Within r2SCAN, a Hf dopant on a Mo site (15-fold site) in molybdenum silicide (Mo₅Si₃) (C2/c) (sublattice concentration 1/20) is found to have a substitution energy of -0.7 eV.

Within LDA, RhAu2Bi4 (C2/m) is found to have a mean density of states in a window of roughly ±0.4 eV centred on EF of 0.474 states/eV per atom.

a (100)-oriented beta-RbCrCl₃ surface (6.0 Å thick film) was studied in AM05 (remark: not the ground state), where its VBM depth below vacuum equals 3.2 eV.

Neutral H at an interstitial site in Hf₄ZrSSe₉ (P3m1) (45 atoms per supercell) was studied in r²SCAN+D3(BJ) (remark: doubtful), where its total magnetic moment per cell equals 0.469 μB and its largest atomic spin magnetic moment equals 0.060 μB.

Within r²SCAN+SOC, a (100)-oriented intermetallic LaAu₂Ag₂ surface (I4/mmm) (4.0 Å thick film) (remark: doubtful: it includes the strain energy of another functional's geometry) is found to have a specific surface energy of 1.1 J m⁻².

a (101̄0)-oriented Zn₆S₅Se surface (P31m) (17.2 Å thick film) was studied in GAM, where its theoretical energy band gap equals 2.6 eV.

The (100) surface of MgBeZn2O4 (I-42m) (11.0 Å film) was studied in r2SCAN, where its electron affinity equals 5.2 eV.

Within PBEsol, Cd substituting for Mg (14-fold site) in Mg4Sc5Al (P4/mmm) (1 in 16) is found to have a substitution energy of -0.6 eV.

Within HSE06, a neutral Sb-site vacancy (next to 2 Fe and 8 Zr) in zirconium iron antimonide (Zr₁₀FeSb₅) (C2) (32-atom simulation cell, with respect to the elemental phases) (remark: doubtful: it includes the strain energy of another functional's geometry) is found to have an E_f of 4.8 eV.

Within r2SCAN, a Cl dopant on a C site (site 2 of 2) in hafnium niobium titanium carbide (HfNb₂Ti₃C₆) (C2/m) (sublattice concentration 1/18) (remark: doubtful) is found to have a substitution energy of 1.2 eV.

A neutral Ag antisite on the In site (5-fold site) in intermetallic Ba₂AgIn₃Sn₄ (P4̄m2) (30-atom simulation cell, with respect to the elemental phases) was studied in MACE-MPA-0 (machine-learned potential), where its E_f equals -0.4 eV.

a (100)-oriented CaMnOS surface (Cmc2₁) (7.5 Å thick film) was studied in HSE06 (remark: not the ground state), where its net magnetic moment μ equals 1.2 μ_B/atom.

Within HSE06, a (110)-oriented KTiPSe₅ surface (C2/m) (13.5 Å thick film) is found to have a theoretical energy band gap of 1.8 eV.

A neutral As vacancy in MgAs2O6 (P-31m) (27-atom cell) was studied in PBEsol, where its total magnetic moment per cell equals 5 μB and its largest atomic spin magnetic moment equals 0.563 μB.

A neutral Al antisite on the As site (next to 1 Al and 3 In) in indium gallium aluminum arsenide (In₃GaAl₂As₆) (Cm) (36 atoms per supercell) was studied in LDA (remark: doubtful), where its total magnetic moment per cell equals 0.297 μB and its largest atomic spin magnetic moment equals 0.082 μB.

Within SCAN+rVV10, the (100) surface of HfTaSi (P4/nmm) (5.7 Å film) is found to have a mean density of states in a window of roughly ±0.2 eV centred on EF of 0.942 states/eV per atom.

The (112̄0) surface of palladium nickel indium antimonide (PdNi₂InSb) (P3m1) (4.2 Å thick film) was studied in HSE12s, where its theoretical energy band gap equals 0.0 eV.

Co substituting for Ru in RuO2 (P42/mnm) (25% Co) was studied in r²SCAN+SOC, where its mean density of states in a window of roughly ±0.4 eV centred on EF equals 0.521 states/eV per atom.

A Ni dopant on a Pt site (next to 8 Pt and 4 V) in intermetallic V₂Pt₃ (I4/mmm) (sublattice concentration 1/15) was studied in HSE06, where its substitution energy equals 0.8 eV.

a (110)-oriented intermetallic ZrTi₃Nb₃ surface (P2₁/m) (7.7 Å thick film) was studied in vdW-DF-cx, where its work function equals 3.1 eV.

Sb substituting for Nb in Zr3Ti2NbN6 (P3m1) (1 in 4) was studied in MACE-MPA-0 (machine-learned potential), where its substitution energy equals 5.5 eV.

Within HSE06, a neutral F-site vacancy (3-fold site) in magnesium silver fluoride (MgAgF₄) (P2₁/c) (24-atom simulation cell, with respect to the elemental phases) (remark: doubtful: it includes the strain energy of another functional's geometry) is found to have an E_f of 1.3 eV.

A Hg dopant on an Ag site in intermetallic Mg₃La₄Ag (P4/mmm) (sublattice concentration 1/4) was studied in PBEsol, where its substitution energy equals -0.6 eV.

Ta4Co3IrGe4 (R3m) was studied in r2SCAN, where its crystallographic density Dx equals 11.46 g cm⁻³, its nearest-neighbor distance averaged over all atoms equals 2.489 Å, its a-axis lattice constant equals 8.302 Å, its c-axis lattice parameter equals 10.08 Å, its avg. distance from Co to its 8 NNs equals 2.516 Å and its avg. distance from Ir to its 8 NNs equals 2.601 Å.

magnesium mercury telluride (MgHgTe₂) (Pmn2₁) was studied in HSE06, where its formation enthalpy equals -0.6 eV atom⁻¹.

Within PET-MAD-S 1.6 (machine-learned potential), intermetallic HfGaAl (P4/nmm) (remark: without LO-TO splitting) is found to have a highest optical phonon frequency at Γ of 339 cm⁻¹.

A neutral Si-site vacancy (site 2 of 15) in tin silicide (SnSi₁₅) (P3m1) (64-atom supercell, Sn-rich conditions) was studied in r2SCAN, where its E_f equals 0.9 eV.

CaHgBr2 (R-3m) was studied in HSE06, where its a-axis lattice constant equals 4.264 Å, its c-axis lattice parameter equals 35.67 Å, its crystallographic density Dx equals 3.551 g cm⁻³, its nearest-neighbor distance averaged over all atoms equals 3.249 Å and its shortest interatomic distance equals 2.911 Å.

The (001) surface of scandium titanium manganese silicide (Sc₂TiMnSi₂) (P4̄m2) (21.1 Å thick film) was studied in LDA, where its work function equals 3.1 eV.

Within PBEsol, a (112̄0)-oriented intermetallic La₂AgIn₃ surface (P3m1) (7.3 Å thick film) is found to have a mean density of states in a window of roughly ±0.2 eV centred on EF of 0.968 states/eV per atom.

mercury zinc telluride (Hg₃ZnTe₄) (Pc) was studied in PBEsol, where its formation enthalpy equals -0.2 eV atom⁻¹.

Within r²SCAN+D3(BJ)-ATM, a Zn dopant on an Al site (site 4 of 5) in intermetallic Ti₄CuAl₅ (P3m1) (sublattice concentration 1/20) is found to have a mean density of states in a window of roughly ±0.4 eV centred on EF of 0.707 states/eV per atom.